1. orthorhombic NZr4 in Cmce, dilute V solute: r²SCAN enthalpy of solution of V 0.96 eV, enthalpy of solution of V at saturation 0.96 eV, ΔV per V atom -7.2 Å³
2. hexagonal GaN2Ti3 in P63/mmc, dilute V solute: r²SCAN enthalpy of solution of V -0.42 eV, enthalpy of solution of V at saturation 0.05 eV, ΔV per V atom -2.4 Å³
3. orthorhombic GeHf in Pnma, dilute V solute: r²SCAN enthalpy of solution of V 0.22 eV, enthalpy of solution of V at saturation 1.08 eV, ΔV per V atom -4.2 Å³
4. orthorhombic Nb2TaW2 in Cmcm, dilute V solute: GGA-PBEsol enthalpy of solution of V 0.10 eV, enthalpy of solution of V at saturation 0.28 eV, ΔV per V atom -1.9 Å³
5. hexagonal C2GaHf3 in P63/mmc, dilute V solute: r²SCAN enthalpy of solution of V -0.10 eV, enthalpy of solution of V at saturation 0.50 eV, ΔV per V atom -7.5 Å³
6. orthorhombic GaN2Ti4 in Cmcm, dilute V solute: r²SCAN enthalpy of solution of V 0.11 eV, enthalpy of solution of V at saturation 0.23 eV, ΔV per V atom -2.5 Å³
7. hexagonal BIr2 in P63/mmc, dilute V solute: r²SCAN enthalpy of solution of V -1.30 eV, enthalpy of solution of V at saturation 0.92 eV, ΔV per V atom -0.9 Å³
8. hexagonal AlHf4N3 in P63/mmc, dilute V solute: r²SCAN enthalpy of solution of V 0.59 eV, enthalpy of solution of V at saturation 0.99 eV, ΔV per V atom -3.6 Å³